Within r²SCAN+rVV10, Ge(100)-(2×1), with one OH and one H on each dimer, and every OH on the same side of the row, after replacing 2.3 OH per nm² by F (1.28 nm² cell) (remark: from a provisional projection) is found to have a F-Ge ICOHP (avg.), added F attached to 1 Ge of -6.77 eV and an ICOBI bond index of the F–Ge bonds, averaged over added F with Ge coordination number 1 of 0.66.